Computed values

| Crystal | Symmetry | Method | Result |
|---|---|---|---|
| LuZrGe4 | Amm2 | r²SCAN | (ρλ)_max (worst transport axis) 47.3 ×10⁻¹⁶ Ω m² |
| CaRu2PN | Cmcm | r²SCAN | (ρλ)_max (worst transport axis) 27.1 ×10⁻¹⁶ Ω m² |
| Sr2PdRhN2 | Pmmm | r²SCAN | (ρλ)_max (worst transport axis) 186 ×10⁻¹⁶ Ω m² |
| TbAgAs2 | Pnma | r²SCAN | (ρλ)_max (worst transport axis) 543 ×10⁻¹⁶ Ω m² |
| Cr6O11 | P-1 | r2SCAN+U | (ρλ)_max (worst transport axis) 74.5 ×10⁻¹⁶ Ω m²; transport spin polarisation 100 % |
| BiTi8O7 | Cmmm | r²SCAN | (ρλ)_max (worst transport axis) 70.5 ×10⁻¹⁶ Ω m²; transport spin polarisation 8 % |
| Ti5AuGa2 | I4/mcm | r²SCAN | (ρλ)_max (worst transport axis) 39.1 ×10⁻¹⁶ Ω m² |
| BaCaAu2Ga2 | P-3m1 | r²SCAN | (ρλ)_max (worst transport axis) 98.7 ×10⁻¹⁶ Ω m² |
| DyPt2Ge2 | I4/mmm | r²SCAN | (ρλ)_max (worst transport axis) 13.4 ×10⁻¹⁶ Ω m² |
| HfZr2NiCu2Al3 | Amm2 | r²SCAN | (ρλ)_max (worst transport axis) 57.9 ×10⁻¹⁶ Ω m² |
| PdAu8Sn2 | Immm | r²SCAN | (ρλ)_max (worst transport axis) 16.2 ×10⁻¹⁶ Ω m² |
| Y3Pd7Au2 | R-3m | r²SCAN | (ρλ)_max (worst transport axis) 27.0 ×10⁻¹⁶ Ω m² |